Calculated properties

| compound | symmetry | theory | result |
|---|---|---|---|
| AuIn5Te8 | C2 | r²SCAN+rVV10 | rms displacement along one axis at 0 K (Au) 0.049 Å; rms displacement along one axis at 0 K (In) 0.044 Å; rms displacement along one axis at 0 K (Te) 0.043 Å |
| Sr<sub>2</sub>Cu(BO<sub>3</sub>)<sub>2</sub> | No. 14 | r2SCAN | rms displacement along one axis at 0 K (Sr) 0.041 Å; rms displacement along one axis at 0 K (Cu) 0.040 Å; rms displacement along one axis at 0 K (B) 0.054 Å; rms displacement along one axis at 0 K (O) 0.060 Å |
| CH<sub>5</sub>ClNO<sub>3</sub>PZn | No. 14 | r²SCAN+rVV10 | rms displacement along one axis at 0 K (N) 0.070 Å; rms displacement along one axis at 0 K (H) 0.142 Å; rms displacement along one axis at 0 K (Zn) 0.049 Å; rms displacement along one axis at 0 K (C) 0.065 Å; rms displacement along one axis at 0 K (P) 0.047 Å; rms displacement along one axis at 0 K (O) 0.067 Å |
| NiAs-type cobalt monoantimonide | - | r2SCAN | rms displacement along one axis at 0 K (Co) 0.041 Å; rms displacement along one axis at 0 K (Sb) 0.034 Å |
| zinc-blende boron monoarsenide | - | r2SCAN | rms displacement along one axis at 0 K (B) 0.053 Å; rms displacement along one axis at 0 K (As) 0.033 Å |
| terbium gold antimonide Tb<sub>3</sub>Au<sub>3</sub>Sb<sub>4</sub> | No. 220 | r2SCAN | rms displacement along one axis at 0 K (Tb) 0.037 Å; rms displacement along one axis at 0 K (Au) 0.035 Å; rms displacement along one axis at 0 K (Sb) 0.036 Å |
| sodium lithium tungsten oxide Na<sub>3</sub>LiWO<sub>5</sub> | No. 2 | r2SCAN | rms displacement along one axis at 0 K (Na) 0.061 Å; rms displacement along one axis at 0 K (Li) 0.087 Å; rms displacement along one axis at 0 K (W) 0.029 Å; rms displacement along one axis at 0 K (O) 0.056 Å |
| langasite-type barium tantalum gallium silicate | - | r2SCAN | rms displacement along one axis at 0 K (Ba) 0.037 Å; rms displacement along one axis at 0 K (Ga) 0.037 Å; rms displacement along one axis at 0 K (Ta) 0.029 Å; rms displacement along one axis at 0 K (Si) 0.042 Å; rms displacement along one axis at 0 K (O) 0.059 Å |
| AgBiOTe | No. 129 | r2SCAN | rms displacement along one axis at 0 K (Ag) 0.047 Å; rms displacement along one axis at 0 K (Bi) 0.039 Å; rms displacement along one axis at 0 K (O) 0.061 Å; rms displacement along one axis at 0 K (Te) 0.041 Å |
| Ba2Mn2As2O | C2/m | r2SCAN | rms displacement along one axis at 0 K (Ba) 0.040 Å; rms displacement along one axis at 0 K (Mn) 0.045 Å; rms displacement along one axis at 0 K (As) 0.043 Å; rms displacement along one axis at 0 K (O) 0.067 Å |
| monoclinic Ga2 S1 Se1 Te1 | Cc, No. 9 | r²SCAN+rVV10 | rms displacement along one axis at 0 K (Ga) 0.046 Å; rms displacement along one axis at 0 K (Te) 0.039 Å; rms displacement along one axis at 0 K (Se) 0.044 Å; rms displacement along one axis at 0 K (S) 0.060 Å |
| Ca2HfO4 | Pbam | r2SCAN | rms displacement along one axis at 0 K (Ca) 0.045 Å; rms displacement along one axis at 0 K (Hf) 0.028 Å; rms displacement along one axis at 0 K (O) 0.054 Å |
| hexagonal Ba1 O9 Si3 Sn1 | P-6c2, No. 188 | r2SCAN | rms displacement along one axis at 0 K (Ba) 0.041 Å; rms displacement along one axis at 0 K (Sn) 0.031 Å; rms displacement along one axis at 0 K (Si) 0.040 Å; rms displacement along one axis at 0 K (O) 0.058 Å |
| cesium manganese oxide Cs<sub>3</sub>MnO<sub>3</sub> | No. 2 | r²SCAN+U | rms displacement along one axis at 0 K (Cs) 0.047 Å; rms displacement along one axis at 0 K (Mn) 0.045 Å; rms displacement along one axis at 0 K (O) 0.071 Å |
| Ba<sub>2</sub>InO<sub>3</sub>Cl | No. 129 | r2SCAN | rms displacement along one axis at 0 K (Ba) 0.038 Å; rms displacement along one axis at 0 K (In) 0.033 Å; rms displacement along one axis at 0 K (O) 0.067 Å; rms displacement along one axis at 0 K (Cl) 0.059 Å |
| TlSc<sub>3</sub>(BO<sub>3</sub>)<sub>4</sub> | No. 155 | r2SCAN | rms displacement along one axis at 0 K (Tl) 0.033 Å; rms displacement along one axis at 0 K (Sc) 0.041 Å; rms displacement along one axis at 0 K (B) 0.052 Å; rms displacement along one axis at 0 K (O) 0.058 Å |